Simulation summary

[r2SCAN+rVV10] orthorhombic Be3 Mg1 Se4 [No. 38]: bulk modulus = 70 GPa
[r2SCAN+rVV10] orthorhombic Cs1 I5 Th2 [No. 57]: formation energy = -1.32 eV per atom